Computed values

substitutional scandium on the hafnium site in a monoclinic HfO₂(010) capacitor with two Mo(110) electrodes and 5.6 extra oxygen atoms per square nanometer, 7-fold O-coordinated site in m-HfO₂, 3.2 Å from the electrode's outermost plane at interface 1, 9.4×10¹³ cm⁻² by LAK (remark: one site in one model) → defect-induced gain in Bader electrons of the electrode -0.39, net Bader charge of the Sc atom 2.15 e
substitutional Al_Zr in the a-ZrO₂-based stack between TiN(001) electrodes, O excess 5.2 nm⁻², 2.5 Å from the outermost atomic plane of the electrode at interface 1, coordinated by 1 N and 6 O, 8.6×10¹³ cm⁻² by PBEsol (remark: one site in one model) → defect-induced gain in Bader electrons of the electrode -0.35, net Bader charge of the Al atom 2.52 e
F replacing O in the Ti₃AlC(001)/m-HfO₂(001)/Ti₃AlC(001) MIM stack, 3-fold Hf-coordinated site in m-HfO₂, 5.4 Å from the electrode's outermost plane at interface 1, 7.5×10¹³ cm⁻² by r2SCAN (remark: one site in one model) → defect-induced gain in Bader electrons of the electrode 0.55, net Bader charge of the F atom -0.81 e, F–Hf bond length, the shortest bond of the F atom 2.180 Å
Ge_Al in an amorphous-Al₂O₃ stack between Mo(110) electrodes carrying 6.2×10¹⁴ additional O per cm², z = 2.4 Å from the electrode's outer plane, interface 1, 5 O coordination, 8.9×10¹³ cm⁻² by PBEsol (remark: one site in one model) → defect-induced gain in Bader electrons of the electrode -0.21, net Bader charge of the Ge atom 1.43 e